## HMe-amd adsorbed on Ir(111), HMe-amd: N,N'-dimethylacetamidine
rev-vdW-DF2 results
shortest N–Ir bond length between adsorbate and surface: 2.09 Å
shortest C–Ir bond length between adsorbate and surface: 2.08 Å
longest intra-adsorbate C-N bond length: 1.54 Å
d(C–C) in the adsorbate: 1.52 Å